compound & space group & case & functional & remark & total magnetic moment per atom [μ_B/atom] \\
\hline
corundum-type O$_3$V$_2$ & No. 167 & (10$\bar{1}$0) plane strained biaxially by -2.4% & OFR2 & - & 0.80 \\
Ni$_2$Si$_4$TiV & No. 123 & - & TASK & - & 0.16 \\
Co$_3$RuSc$_2$ & No. 166 & - & HISS & - & 0.95 \\
Co$_4$Ga$_3$Mn & No. 166 & - & v2-sregTM & - & 0.65 \\
Au$_3$Co & No. 123 & - & AM05 & not the ground state & 0.45 \\
CeNaS$_2$ & No. 166 & - & PBEsol+SOC & - & 0.24 \\
Li$_3$O$_4$U & No. 139 & ε_[100] = +3%, uniaxial & PBEsol+SOC & - & 0.10 \\
Mo$_3$PtSe$_8$ & No. 148 & - & PBEsol & - & 0.31 \\
NiO & No. 166 & ε_[11$\bar{2}$0] = -1.5%, uniaxial & MS0 & - & 0.00 \\
Ni$_2$PbTi & No. 225 & in the TiNi$_2$Sn lattice & r2SCAN & - & 0.00 \\
alpha-O$_4$Sr$_2$V & - & (001) plane strained biaxially by +2% & rMS-RPBEl & - & 0.14 \\
GaMnSn & No. 107 & - & LDA & not the ground state & 0.00 \\